* second transition state in the aqueous oxidation of the Si-H bond of Si(OSiH3)3-H (a cluster model of silicon's native oxide) by peracetic acid, 3 further explicit waters, etchant at 1 mol/L, multistep oxidation; at this point: H-O forms, Si-H breaks, O-O breaks and H transfer: B3LYP-D4/C-PCM d(Si–H) for the bond to the leaving group 1.565 Å, absolute value of the imaginary frequency 516 1/cm
* the reactant complex of the gas-phase abstraction SiH4 + O → SiH3 + OH, triplet: ωB97X-D3(BJ) interatomic distance R(Si-H) for the bond cleaved during the reaction 1.48 Å, MBO of the Si–H bond that breaks in the reaction 0.96, O–H separation for the bond created by the reaction 3.17 Å, Mayer bond order of the new O–H bond made by the reaction 0.00
* second transition state in the aqueous cleavage of the Si-H bond of Si(AsH2)(SiH3)(OH)-H (a cluster model of silicon with arsenic) by F⁻, 3 further explicit waters, etchant at 1 mol/L, associative path; at this point: Si-H breaks: B3LYP-D4/C-PCM d(Si–H) for the bond to the leaving group 3.028 Å, absolute value of the imaginary frequency 122 1/cm
* second transition state in the aqueous oxidation of the Si-H bond of SiH(SiH3)2-H (a cluster model of silicon) by H2O2 with NH3, 3 further explicit waters, etchant at 1 mol/L, its parts already together, multistep oxidation; at this point: H-O forms, Si-H breaks and O-O breaks: B3LYP-D4/C-PCM d(Si–H) for the bond to the leaving group 1.617 Å, absolute value of the imaginary frequency 624 1/cm